## Y₃PdGa₂ (P4/mmm, No. 123)
LDA results
density of states N(E) averaged over approximately EF ± 0.2 eV: 0.497 states/eV per atom

## CuNiSn (P4/nmm, No. 129)
PBEsol results
remark: without LO-TO splitting
highest-frequency Γ mode without LO–TO splitting: 233 1/cm

## ScTe (P6₃/mmc, No. 194), biaxial ε∥ = +1.6%, (0001) plane
WC results
density of states N(E) averaged over approximately EF ± 0.2 eV: 0.560 states/eV per atom
strain energy Es: 3.153 meV per atom
mean in-plane stress (negative in compression): 1.276 GPa

## Al₃GaSb₂Bi₂ (Fmm2, No. 42), -1% axial strain in the [010] direction
CAM-B3LYP+SOC results
atomic volume: 30.2 Å³ per atom

## Cu2SnTe3 (Imm2), +1% biaxial strain in the (010) plane
PBEsol results
remark: without LO-TO splitting
highest-frequency Γ mode without LO–TO splitting: 180 1/cm

## YRhBC (P4/nmm, No. 129)
r²SCAN+SOC results
computed bandgap: 0.00 eV

## Mn2FeHf3Sb6 (P-31m)
SevenNet-0 (machine-learned potential) results
Hill-averaged shear modulus GH: 24.45 GPa
E_Hill: 65.74 GPa
highest zone-center phonon frequency of the computed cell: 192.6 1/cm
MnHfSb₂–FeHfSb₂ mixing energy (P3̄m1 endmembers as reference): 23.63 meV per atom
Poisson's ratio from the Hill-averaged bulk and shear moduli: 0.344
longitudinal sound velocity vl (polycrystalline): 3.413 km/s

## stannite Cu₂HgGeS₄ (I4̄2m, No. 121), -0.75% axial strain in the [110] direction
PBEsol results
softest optical mode frequency at q = 0 (negative if unstable): 44.21 1/cm

## K₃Ag₃AsP (R3m, No. 160)
TASK results
me*: 0.33 m_0

## SnSi₄C₅ (I4̄, No. 82)
PBEsol results
transverse wave speed cT in a polycrystalline solid: 6.106 km/s
Debye temperature derived from elastic moduli: 893.9 K

## InGaSe2 (Pmn21)
PET-OMAD-S (machine-learned potential) results
atomic volume: 24.0 Å³ per atom

## AsFCl₂ (Cm, No. 8)
LDA results
remark: doubtful: it relaxed to a cell whose proportions differ from the given one's by over 8%
hole conductivity effective mass (directional harmonic mean): 1.723 m_0